{"formula": "PH3 on an otherwise clean Nb(110) surface", "case": "non-dissociative adsorption, θ = 0.81 nm⁻²", "xc": "rev-vdW-DF2", "remark": "partly dissociated, with a bond stretched by over 18%; at best metastable, as a reacted form is lower in r2SCAN+rVV10", "d_min(P_ads-Nb_surf) [Å]": 2.50}